compound, case, functional, remark, Arrhenius activation energy of the surface reaction starting from the adsorbed state at 250 °C [eV], log10 of the prefactor of the reaction from the adsorbed state in s⁻¹ at 250 °C, log10[k(250 °C)/s⁻¹] for the adsorbed precursor state reacting, log10 of the back-reaction rate constant in s⁻¹ at 250 °C, "base-10 logarithm of the reactive sticking coefficient, 250 °C"
bare Co(0001), "reaction Si(nPr)(OMe)3 → C6H15O3Si* + H* (by C-H scission; Si(nPr)(OMe)3 = trimethoxy(propyl)silane), 1.47 nm² cell, gas at 10 Pa", transition-state theory on r2SCAN+rVV10, this method missed its lab check on sticking probabilities, 0.70, 12.6, 5.9, 5.3, -0.5